Relaxed structures from a DFT study of an ordered monolayer of the phosphonic acid C4H11O3P (R-PO(OH)2 → RPO3H* + H*, R = butyl, H* on a surface anion) on bare AlN(10-10)

They can include metastable forms, forms that only their symmetry keeps from distorting, and reference structures, such as a clean host or a free molecule. Many lattices were held, and may come from another functional. Learned potentials proposed many of the starting structures, and made any amorphous part.

A slab (24 Al, 8 C, 22 H, 24 N, 6 O and 2 P atoms), relaxed in rev-vdW-DF2 with the first 24 atoms held:
86
Lattice="8.2133 4.3864 0 -2.3426 4.3864 0 0 0 36" pbc="T T F"
N 0.482 2.393 1
N 3.22 3.856 1
N 5.958 5.318 1
Al 1.306 0.851 1.201
Al 4.044 2.313 1.201
Al 6.782 3.775 1.201
Al -1.162 2.178 1.763
Al 1.576 3.64 1.763
N -2.057 3.853 1.84
Al 4.313 5.102 1.763
N 0.681 5.315 1.84
N 3.419 6.777 1.84
N -0.898 1.683 3.64
N 1.839 3.146 3.64
N 4.577 4.608 3.64
Al -0.01 0.019 3.68
Al 2.728 1.481 3.68
Al 5.466 2.944 3.68
Al 0.197 2.927 4.512
Al 2.935 4.389 4.512
N -0.699 4.605 4.535
Al 5.672 5.851 4.512
N 2.039 6.067 4.535
N 4.776 7.529 4.535
Al 1.372 0.745 6.349
N 0.468 2.415 6.326
Al 6.833 3.665 6.347
N 3.203 3.88 6.332
N 5.946 5.343 6.323
Al 4.101 2.203 6.356
Al -1.174 2.199 7.225
Al 1.555 3.668 7.225
N -2.069 3.876 7.243
Al 4.295 5.14 7.209
N 0.667 5.342 7.262
N 3.403 6.81 7.256
Al -0.007 0.02 9.029
N 1.758 3.068 9.014
N 4.665 4.638 8.991
N 7.313 6.06 9.03
Al 0.478 5.862 9.106
Al 3.077 7.271 9.097
H 2.221 3.829 9.545
H 3.762 4.68 9.502
N -0.691 4.568 9.907
Al 5.701 5.866 9.941
N 4.799 7.512 9.903
Al 0.154 2.895 9.964
N 2.026 6.122 10.001
H -0.846 4.887 10.878
H 4.62 7.827 10.871
O 0.327 2.283 11.64
O 5.98 5.303 11.6
Al 2.025 6.053 11.844
O 1.871 4.184 12.005
O 2.614 1.763 12.544
P 1.49 2.816 12.543
O 4.552 3.425 12.499
O 3.727 5.857 12.553
P 4.907 4.885 12.66
H 7.548 4.177 14.124
C 0.88 3.005 14.23
H -0.048 3.603 14.16
C 5.624 5.171 14.288
H 6.043 6.192 14.273
H 0.618 2.011 14.634
H 2.229 4.652 14.603
H 3.893 7.527 14.696
C 6.656 4.158 14.781
H 4.765 5.193 14.984
C 1.914 3.722 15.11
H 2.824 3.096 15.196
H -1.609 3.351 16.206
C 7.062 4.446 16.231
H 7.502 5.457 16.294
H 0.462 4.663 16.403
C 1.396 4.079 16.504
H 2.658 5.832 16.789
C 5.691 7.813 16.817
H 6.148 4.48 16.854
H 5.238 6.811 16.861
H 1.126 3.157 17.053
C 2.418 4.886 17.305
H 3.36 4.325 17.427
H 5.997 8.088 17.84
H 2.045 5.137 18.31

A slab (24 Al, 8 C, 22 H, 24 N, 6 O and 2 P atoms), relaxed in rev-vdW-DF2 with the first 24 atoms held:
86
Lattice="8.2133 4.3864 0 -2.3426 4.3864 0 0 0 36" pbc="T T F"
N 0.482 2.393 1
N 3.22 3.856 1
N 5.958 5.318 1
Al 1.306 0.851 1.201
Al 4.044 2.313 1.201
Al 6.782 3.775 1.201
Al -1.162 2.178 1.763
Al 1.576 3.64 1.763
N -2.057 3.853 1.84
Al 4.313 5.102 1.763
N 0.681 5.315 1.84
N 3.419 6.777 1.84
N -0.898 1.683 3.64
N 1.839 3.146 3.64
N 4.577 4.608 3.64
Al -0.01 0.019 3.68
Al 2.728 1.481 3.68
Al 5.466 2.944 3.68
Al 0.197 2.927 4.512
Al 2.935 4.389 4.512
N -0.699 4.605 4.535
Al 5.672 5.851 4.512
N 2.039 6.067 4.535
N 4.776 7.529 4.535
Al 1.369 0.748 6.346
N 0.459 2.416 6.335
Al 6.836 3.661 6.347
N 3.201 3.878 6.326
N 5.952 5.342 6.329
Al 4.103 2.205 6.352
Al 1.551 3.677 7.212
N -2.066 3.879 7.238
Al 4.298 5.131 7.206
N 3.407 6.799 7.249
N 0.663 5.351 7.26
Al 7.033 6.582 7.252
N 1.76 3.099 9.006
Al 8.199 4.4 9.022
N 4.672 4.604 8.973
Al 2.802 1.5 9.094
N 7.311 6.057 9.088
Al 3.107 7.253 9.094
H 2.216 3.887 9.502
H 3.785 4.624 9.504
N -0.711 4.616 9.89
N 4.82 7.48 9.866
Al 0.15 2.947 9.955
Al 5.674 5.816 9.991
N 2.032 6.092 9.984
H -0.896 4.864 10.878
H 4.857 7.775 10.872
O 0.449 2.771 11.692
O 5.574 5.252 11.657
Al 1.993 6.097 11.796
O 2.686 1.948 12.446
O 2.257 4.437 12.446
O 5.286 8.4 12.524
O 5.307 2.93 12.631
P 1.63 3.044 12.655
P 6.154 4.249 12.72
H 3.869 5.762 14.102
H -0.89 3.864 14.183
H 0.598 1.811 14.335
C 1.019 2.833 14.325
C 5.858 4.968 14.35
H 6.353 5.955 14.314
C 0.002 3.853 14.839
H 3.908 4.141 14.805
H 0.442 4.864 14.793
C 4.412 5.125 14.815
H 1.913 2.817 14.976
H 6.431 4.336 15.055
H 2.346 6.631 15.927
C 4.313 5.741 16.212
H 4.861 6.702 16.221
H 0.084 0.277 16.31
H -0.869 2.526 16.309
C -0.399 3.525 16.282
C 2.865 5.974 16.645
H 2.306 5.024 16.688
H 0.514 3.443 16.901
C -1.339 4.551 16.907
H 4.827 5.09 16.946
H 1.481 1.155 16.968
H 2.805 6.443 17.64
H -1.635 4.258 17.926

A slab (24 Al, 8 C, 22 H, 24 N, 6 O and 2 P atoms), relaxed in rev-vdW-DF2 with the first 24 atoms held:
86
Lattice="8.2133 4.3864 0 -2.3426 4.3864 0 0 0 36" pbc="T T F"
N 0.482 2.393 1
N 3.22 3.856 1
N 5.958 5.318 1
Al 1.306 0.851 1.201
Al 4.044 2.313 1.201
Al 6.782 3.775 1.201
Al -1.162 2.178 1.763
Al 1.576 3.64 1.763
N -2.057 3.853 1.84
Al 4.313 5.102 1.763
N 0.681 5.315 1.84
N 3.419 6.777 1.84
N -0.898 1.683 3.64
N 1.839 3.146 3.64
N 4.577 4.608 3.64
Al -0.01 0.019 3.68
Al 2.728 1.481 3.68
Al 5.466 2.944 3.68
Al 0.197 2.927 4.512
Al 2.935 4.389 4.512
N -0.699 4.605 4.535
Al 5.672 5.851 4.512
N 2.039 6.067 4.535
N 4.776 7.529 4.535
Al 4.096 2.205 6.342
N 0.467 2.422 6.343
Al 6.842 3.669 6.341
N 3.198 3.877 6.325
N 5.952 5.346 6.327
Al 1.364 0.745 6.35
Al 4.3 5.123 7.214
N 3.407 6.801 7.226
Al 1.565 3.668 7.251
N -2.072 3.881 7.258
N 0.664 5.348 7.265
Al 7.037 6.585 7.252
Al 5.465 2.945 9.018
N 4.575 4.601 8.991
Al 2.726 1.504 9.066
N 1.839 3.165 9.067
Al 8.193 4.407 9.056
N 7.309 6.072 9.073
N -0.7 4.604 9.911
N 2.047 6.062 9.891
N 4.787 7.496 9.89
Al 0.197 2.939 9.957
Al 2.958 4.411 9.954
Al 5.651 5.821 9.953
H -0.899 4.85 10.899
H 2.062 6.371 10.894
H 4.586 7.727 10.884
O 0.524 2.524 11.637
O 3.361 4.181 11.648
O 5.709 5.186 11.584
P 4.764 4.194 12.386
O 2.996 7.19 12.405
O -1.489 3.637 12.781
P -0.204 2.872 12.988
H 0.083 0.673 13.332
H 1.251 4.709 13.386
O -0.375 1.485 13.73
H 4.711 6.026 13.852
C 0.94 3.836 13.992
C 4.544 4.948 14.009
H 1.846 3.226 14.159
H 3.486 4.843 14.291
H 6.464 4.158 14.667
C 5.475 4.384 15.093
H -0.649 4.8 15.108
C 0.312 4.296 15.316
H 1.515 6.079 15.403
H 5.079 3.423 15.467
H 5.978 6.337 15.845
H 0.072 3.417 15.944
C 1.218 5.26 16.084
C 5.651 5.364 16.255
H 2.156 4.744 16.368
H 4.675 5.548 16.743
H 7.65 4.706 16.805
H 1.963 1.992 17.059
C 6.669 4.869 17.282
C 0.546 5.84 17.327
H 6.356 3.909 17.727
H 3.55 2.163 17.85
H 0.271 5.046 18.041
H 6.807 5.592 18.102

A slab (16 Al, 4 C, 11 H, 16 N, 3 O and 1 P atoms), relaxed in rev-vdW-DF2 with the first 16 atoms held:
51
Lattice="5.4756 2.9243 0 -2.3426 4.3864 0 0 0 36" pbc="T T F"
N 0.482 2.393 1
N 3.22 3.856 1
Al 1.306 0.851 1.201
Al 4.044 2.313 1.201
Al -1.162 2.178 1.763
Al 1.576 3.64 1.763
N -2.057 3.853 1.84
N 0.681 5.315 1.84
N -0.898 1.683 3.64
N 1.839 3.146 3.64
Al -0.01 0.019 3.68
Al 2.728 1.481 3.68
Al 0.197 2.927 4.512
Al 2.935 4.389 4.512
N -0.699 4.605 4.535
N 2.039 6.067 4.535
Al 1.368 0.747 6.344
Al 4.095 2.203 6.343
N 0.477 2.424 6.334
N 3.197 3.877 6.332
N -2.07 3.877 7.224
Al 4.3 5.124 7.219
Al 1.563 3.665 7.263
N 0.664 5.347 7.269
Al 5.462 2.946 9.011
N 4.574 4.604 9.003
Al 2.723 1.494 9.076
N 1.836 3.157 9.095
Al 0.17 2.915 9.947
N -0.699 4.586 9.886
N 2.05 6.06 9.891
Al 2.957 4.409 9.966
H -0.953 4.769 10.88
H 2.055 6.374 10.888
O 0.186 2.392 11.623
O 3.369 4.161 11.662
O 3.11 7.27 12.315
P -0.694 1.307 12.37
H 3.872 5.767 13.888
C -0.935 1.976 14.022
H 0.922 3.094 14.027
H -0.895 4.965 14.173
H 4.006 4.145 14.621
H 3.243 2.156 14.726
C 0.387 2.391 14.692
C 1.31 1.224 15.055
C 2.678 1.691 15.55
H 0.145 2.957 15.609
H 0.815 0.598 15.822
H 0.942 5.239 15.927
H 2.587 2.433 16.363

A slab (16 Al, 4 C, 11 H, 16 N, 3 O and 1 P atoms), relaxed in rev-vdW-DF2 with the first 16 atoms held:
51
Lattice="-5.0804 2.9243 0 -0.3952 -5.8486 0 0 0 36" pbc="T T F"
N -4.994 -0.531 1
N -2.256 0.931 1
Al -4.17 -2.074 1.201
Al -1.432 -0.612 1.201
Al -1.557 -3.671 1.763
N -2.452 -1.996 1.84
Al -3.9 0.716 1.763
N -4.794 2.39 1.84
N -1.293 -4.165 3.64
N -3.636 0.221 3.64
Al -0.405 -5.829 3.68
Al -2.747 -1.443 3.68
Al -2.936 -4.384 4.512
Al -0.198 -2.921 4.512
N -3.832 -2.706 4.535
N -1.094 -1.244 4.535
Al -4.114 -2.18 6.344
Al -1.375 -0.719 6.345
N -5.006 -0.504 6.332
N -2.273 0.954 6.331
Al -1.576 -3.641 7.224
N -4.803 2.408 7.241
N -2.473 -1.958 7.259
Al -3.908 0.73 7.254
Al -0.405 -5.821 9.024
N -1.299 -4.163 9.001
Al -2.753 -1.437 9.07
N -3.638 0.225 9.087
Al -0.223 -2.93 9.945
N -3.829 -2.727 9.904
N -1.081 -1.251 9.893
Al -2.913 -4.38 9.967
H -4.063 -2.524 10.899
H -1.128 -0.957 10.89
O -0.237 -3.457 11.611
O -2.068 1.142 11.633
P -1.084 -4.538 12.4
O -5.423 -2.917 12.482
H -2.341 -3.07 13.759
H -4.989 0.657 13.761
C -1.483 -3.737 13.965
C -0.309 -2.932 14.544
H -1.841 -4.514 14.663
H -4.57 -0.692 14.837
H -4.365 2.436 15.355
H -1.601 -1.466 15.454
C -0.719 -2.072 15.742
C -4.668 1.78 16.188
H -3.78 1.203 16.499
H -1.046 -2.714 16.581
H -4.969 2.415 17.036

A slab (16 Al, 4 C, 11 H, 16 N, 3 O and 1 P atoms), relaxed in rev-vdW-DF2 with the first 16 atoms held:
51
Lattice="5.4756 2.9243 0 -2.3426 4.3864 0 0 0 36" pbc="T T F"
N 0.482 2.393 1
N 3.22 3.856 1
Al 1.306 0.851 1.201
Al 4.044 2.313 1.201
Al -1.162 2.178 1.763
Al 1.576 3.64 1.763
N -2.057 3.853 1.84
N 0.681 5.315 1.84
N -0.898 1.683 3.64
N 1.839 3.146 3.64
Al -0.01 0.019 3.68
Al 2.728 1.481 3.68
Al 0.197 2.927 4.512
Al 2.935 4.389 4.512
N -0.699 4.605 4.535
N 2.039 6.067 4.535
Al 1.357 0.74 6.344
Al 4.106 2.209 6.344
N 0.459 2.414 6.333
N 3.215 3.886 6.331
Al 1.564 3.663 7.217
N 0.668 5.339 7.226
N -2.075 3.884 7.271
Al 4.298 5.125 7.263
Al 2.727 1.486 9.013
N 1.842 3.146 9
Al -0.017 0.03 9.078
N 4.568 4.616 9.094
Al 0.22 2.944 9.947
N -0.686 4.597 9.889
N 2.038 6.049 9.896
Al 2.907 4.376 9.965
H -0.692 4.904 10.887
H 1.785 6.236 10.891
O 0.643 2.661 11.623
O 2.91 3.86 11.648
P 2.03 2.764 12.379
O 0.387 5.818 12.368
H 1.41 4.469 13.881
H -0.419 2.755 13.992
C 1.644 3.399 14.015
H 2.559 3.31 14.627
C 0.457 2.67 14.66
H 0.676 1.588 14.75
H -0.077 4.326 15.938
C 0.098 3.237 16.034
H 3.462 5.621 15.97
C -1.14 2.567 16.632
H 0.958 3.123 16.72
H 4.496 4.408 16.761
H -1.398 2.988 17.616

A slab (40 Al, 8 C, 22 H, 40 N, 6 O and 2 P atoms), relaxed in rev-vdW-DF2 with the first 40 atoms held:
118
Lattice="-13.2937 -1.4621 0 -0.3952 -5.8486 0 0 0 36" pbc="T T F"
N -5.389 -6.379 1
N -13.207 -4.917 1
N -2.651 -4.917 1
N -10.469 -3.455 1
N -7.731 -1.993 1
Al -12.383 -6.46 1.201
Al -9.645 -4.998 1.201
Al -6.907 -3.536 1.201
Al -4.17 -2.074 1.201
Al -1.432 -0.612 1.201
N -10.665 -6.383 1.84
Al -4.295 -5.133 1.763
N -7.927 -4.92 1.84
Al -12.113 -3.671 1.763
Al -1.557 -3.671 1.763
N -5.19 -3.458 1.84
Al -9.376 -2.209 1.763
N -13.008 -1.996 1.84
N -2.452 -1.996 1.84
Al -6.638 -0.747 1.763
N -4.031 -5.627 3.64
N -11.849 -4.165 3.64
N -1.293 -4.165 3.64
N -9.112 -2.703 3.64
N -6.374 -1.241 3.64
Al -10.961 -5.829 3.68
Al -0.405 -5.829 3.68
Al -8.223 -4.367 3.68
Al -5.485 -2.905 3.68
Al -2.747 -1.443 3.68
N -12.045 -7.092 4.535
Al -5.674 -5.846 4.512
N -9.308 -5.63 4.535
Al -2.936 -4.384 4.512
N -6.57 -4.168 4.535
Al -10.754 -2.921 4.512
Al -0.198 -2.921 4.512
N -3.832 -2.706 4.535
Al -8.017 -1.459 4.512
N -1.094 -1.244 4.535
Al -12.334 -6.567 6.34
N -5.397 -6.36 6.329
N -13.235 -4.895 6.332
N -2.656 -4.893 6.333
Al -6.849 -3.633 6.339
N -10.481 -3.436 6.33
Al -4.102 -2.183 6.345
N -7.746 -1.959 6.343
Al -1.376 -0.726 6.345
Al -9.584 -5.115 6.353
Al -7.044 -6.556 7.232
N -10.697 -6.368 7.222
Al -4.302 -5.108 7.217
N -7.921 -4.876 7.236
Al -12.132 -3.65 7.224
N -5.198 -3.429 7.24
Al -9.402 -2.186 7.239
Al -1.563 -3.662 7.27
N -13.034 -1.965 7.252
N -2.459 -1.982 7.265
Al -10.934 -5.815 9.041
N -4.024 -5.624 9
N -11.868 -4.167 8.998
Al -5.482 -2.919 9.034
Al -0.398 -5.84 9.056
Al -8.249 -4.388 9.067
N -1.296 -4.174 9.119
N -9.114 -2.713 9.075
Al -2.745 -1.437 9.054
N -6.361 -1.256 9.067
N -9.308 -5.633 9.821
Al -8.085 -1.347 9.784
N -12.027 -7.122 9.881
Al -5.651 -5.849 9.92
N -6.558 -4.187 9.895
N -3.825 -2.719 9.907
N -1.085 -1.27 9.939
Al -13.448 -4.397 9.994
Al -2.958 -4.405 9.981
Al -10.768 -2.973 9.952
H -12.169 -6.821 10.862
H -6.592 -3.939 10.905
H -4.042 -2.455 10.888
H -1.235 -0.959 10.917
O -5.238 -6.219 11.594
O -12.932 -4.761 11.645
O -10.756 -3.452 11.637
O -3.022 -4.983 11.659
H -7.469 -1.137 11.836
H -10.086 -5.793 11.936
H -8.613 -2.571 12.092
P -4.397 -5.165 12.451
P -11.95 -3.914 12.583
O -5.139 -3.867 12.596
C -7.958 -1.822 12.578
H -11.131 -7.02 12.704
C -10.412 -6.209 12.902
H -3.034 -2.014 12.943
H -7.112 -2.363 13.032
O -12.621 -2.765 13.251
C -9.166 -6.812 13.564
H -1.673 -1.05 13.574
C -11.138 -5.105 13.686
C -2.696 -1.398 13.797
H -8.515 -6.007 13.953
C -4.026 -6.042 13.972
H -1.682 -3.961 14.03
H -10.43 -4.493 14.276
H -11.885 -5.512 14.386
H -9.051 -1.591 14.429
H -4.616 -0.512 14.362
H -3.609 -5.317 14.69
C -1.598 -3.374 14.96
H -0.601 -2.909 14.963
C -2.675 -2.291 15.042
H -3.676 -2.744 15.167
H -1.657 -4.072 15.811
H -2.499 -1.665 15.936

A slab (40 Al, 8 C, 22 H, 40 N, 6 O and 2 P atoms), relaxed in rev-vdW-DF2 with the first 40 atoms held:
118
Lattice="-13.2937 -1.4621 0 -0.3952 -5.8486 0 0 0 36" pbc="T T F"
N -5.389 -6.379 1
N -13.207 -4.917 1
N -2.651 -4.917 1
N -10.469 -3.455 1
N -7.731 -1.993 1
Al -12.383 -6.46 1.201
Al -9.645 -4.998 1.201
Al -6.907 -3.536 1.201
Al -4.17 -2.074 1.201
Al -1.432 -0.612 1.201
N -10.665 -6.383 1.84
Al -4.295 -5.133 1.763
N -7.927 -4.92 1.84
Al -12.113 -3.671 1.763
Al -1.557 -3.671 1.763
N -5.19 -3.458 1.84
Al -9.376 -2.209 1.763
N -13.008 -1.996 1.84
N -2.452 -1.996 1.84
Al -6.638 -0.747 1.763
N -4.031 -5.627 3.64
N -11.849 -4.165 3.64
N -1.293 -4.165 3.64
N -9.112 -2.703 3.64
N -6.374 -1.241 3.64
Al -10.961 -5.829 3.68
Al -0.405 -5.829 3.68
Al -8.223 -4.367 3.68
Al -5.485 -2.905 3.68
Al -2.747 -1.443 3.68
N -12.045 -7.092 4.535
Al -5.674 -5.846 4.512
N -9.308 -5.63 4.535
Al -2.936 -4.384 4.512
N -6.57 -4.168 4.535
Al -10.754 -2.921 4.512
Al -0.198 -2.921 4.512
N -3.832 -2.706 4.535
Al -8.017 -1.459 4.512
N -1.094 -1.244 4.535
Al -12.326 -6.557 6.342
N -5.412 -6.357 6.327
Al -9.581 -5.106 6.345
N -2.66 -4.899 6.33
Al -6.852 -3.649 6.342
N -10.482 -3.435 6.33
Al -4.117 -2.181 6.339
N -7.74 -1.968 6.33
N -13.222 -4.881 6.35
Al -1.368 -0.73 6.356
N -10.677 -6.35 7.245
Al -4.311 -5.113 7.222
Al -1.585 -3.65 7.246
Al -12.123 -3.63 7.242
N -5.214 -3.43 7.243
Al -9.387 -2.182 7.215
N -13.002 -1.95 7.247
N -2.481 -1.982 7.226
N -7.935 -4.903 7.259
Al -6.643 -0.734 7.255
Al -10.959 -5.843 9.042
N -4.049 -5.626 8.996
Al -8.222 -4.356 9.048
Al -5.478 -2.916 9.044
N -9.111 -2.699 8.995
Al -2.723 -1.426 9.045
Al -0.43 -5.848 9.081
N -11.836 -4.176 9.088
N -1.302 -4.174 9.091
N -6.373 -1.25 9.087
Al -0.273 -2.801 9.784
N -1.101 -1.239 9.839
N -12.031 -7.113 9.913
N -9.298 -5.639 9.9
N -6.559 -4.194 9.926
N -3.818 -2.73 9.875
Al -8.03 -1.472 9.943
Al -5.64 -5.863 9.972
Al -2.964 -4.432 9.969
Al -10.72 -2.926 9.952
H -12.068 -6.853 10.919
H -9.501 -5.398 10.889
H -6.698 -3.88 10.905
H -3.973 -2.422 10.852
O -5.156 -6.272 11.62
O -10.261 -3.286 11.625
O -8.039 -2.05 11.608
O -3.027 -4.891 11.661
H -13.022 -4.046 11.911
H -1.91 -1.37 11.983
H -0.842 -4.03 12.177
P -9.388 -2.223 12.444
O -10.524 -6.774 12.59
P -4.233 -5.384 12.579
C -13.499 -4.728 12.663
H -2.978 -2.606 12.701
C -2.267 -1.797 12.934
H -12.651 -5.246 13.137
O -4.978 -4.263 13.217
H -8.544 -4.072 13.642
C -1.044 -2.409 13.63
C -3.021 -0.701 13.706
C -8.844 -3.054 13.946
H -6.865 -2.173 13.907
H -0.402 -1.609 14.042
H -2.727 -5.925 14.304
H -3.775 -1.115 14.396
H -1.353 -3.039 14.483
H -8.979 -6.214 14.575
H -9.718 -3.157 14.613
C -7.675 -2.333 14.64
H -6.563 -5.795 15.067
C -8.062 -1.009 15.304
H -7.254 -3.015 15.399
C -7.242 -6.124 15.872
H -8.794 -1.21 16.109
H -7.541 -5.228 16.438
H -6.274 -0.925 16.555

A slab (40 Al, 8 C, 22 H, 40 N, 6 O and 2 P atoms), relaxed in rev-vdW-DF2 with the first 40 atoms held:
118
Lattice="-1.9475 10.235 0 -7.8182 1.4622 0 0 0 36" pbc="T T F"
N -2.256 0.931 1
N -7.336 3.856 1
N -4.598 5.318 1
N -1.861 6.78 1
N -6.941 9.704 1
Al -6.512 2.313 1.201
Al -3.774 3.775 1.201
Al -1.037 5.237 1.201
Al -6.117 8.161 1.201
Al -3.379 9.623 1.201
Al -1.162 2.178 1.763
N -4.794 2.39 1.84
N -2.057 3.852 1.84
Al -6.243 5.102 1.763
Al -3.505 6.564 1.763
N -7.137 6.777 1.84
N -4.399 8.239 1.84
Al -8.585 9.489 1.763
Al -5.847 10.951 1.763
N -9.48 11.163 1.84
N -0.898 1.683 3.64
N -5.979 4.608 3.64
N -3.241 6.07 3.64
N -8.321 8.994 3.64
N -5.583 10.456 3.64
Al -0.01 0.019 3.68
Al -5.09 2.944 3.68
Al -2.352 4.406 3.68
Al -7.433 7.33 3.68
Al -4.695 8.792 3.68
Al -2.541 1.465 4.512
N -6.175 1.681 4.535
N -3.437 3.143 4.535
Al -7.621 4.389 4.512
Al -4.884 5.851 4.512
N -8.517 6.067 4.535
Al -2.146 7.314 4.512
N -5.78 7.529 4.535
N -3.042 8.991 4.535
Al -7.226 10.238 4.512
N -2.277 0.957 6.327
Al -6.448 2.203 6.346
Al -3.723 3.664 6.347
N -7.342 3.878 6.329
Al -0.984 5.129 6.339
N -1.881 6.8 6.328
Al -3.32 9.521 6.338
N -6.945 9.729 6.329
N -4.614 5.345 6.353
Al -6.053 8.046 6.355
Al -1.176 2.199 7.215
N -2.079 3.878 7.242
Al -6.267 5.126 7.246
Al -3.515 6.603 7.247
N -7.167 6.79 7.228
N -4.396 8.282 7.242
Al -8.594 9.51 7.216
N -9.489 11.189 7.235
N -4.808 2.416 7.272
Al -5.857 10.964 7.256
Al -0.008 0.01 9.029
N -0.896 1.674 8.993
Al -2.349 4.397 9.037
Al -7.408 7.354 9.046
N -8.329 9.003 8.991
Al -5.084 2.926 9.078
N -5.981 4.583 9.098
N -3.23 6.061 9.096
Al -4.72 8.773 9.072
N -5.583 10.463 9.08
Al -4.956 5.976 9.802
N -5.79 7.536 9.832
Al -2.513 1.449 9.942
N -6.167 1.642 9.915
N -3.42 3.124 9.922
Al -7.655 4.367 9.948
N -8.506 6.048 9.871
N -3.026 8.97 9.914
Al -2.101 7.316 9.959
Al -7.223 10.176 9.969
H -6.371 1.9 10.898
H -3.417 3.388 10.93
H -8.706 6.319 10.853
H -3.154 9.286 10.894
O -2.049 1.109 11.615
O -7.652 3.809 11.633
O -1.588 6.893 11.6
O -7.248 9.701 11.661
H -5.515 5.424 11.807
H -3.857 6.175 12.172
H -5.546 7.997 12.252
P -1.209 2.183 12.442
O -1.946 3.49 12.539
P -8.501 9.289 12.534
C -4.874 5.964 12.556
H -7.564 6.455 12.609
C -5.583 7.233 13.043
O -9.271 10.462 13.042
H -4.74 5.196 13.338
C -7.043 6.973 13.431
H -6.483 2.707 13.701
C -7.857 8.214 13.842
H -0.956 0.311 13.867
H -5.021 7.632 13.907
C -0.793 1.391 14.008
H -7.07 6.261 14.276
H -8.751 7.902 14.409
C -7.17 3.073 14.482
H -7.272 8.873 14.508
H -6.965 4.15 14.618
H -1.523 1.767 14.746
H -4.749 2.018 15.439
H -9.08 11.499 15.637
C -6.877 2.328 15.783
C -5.413 2.458 16.202
H -5.123 3.516 16.323
H -7.535 2.71 16.585
H -5.214 1.948 17.156
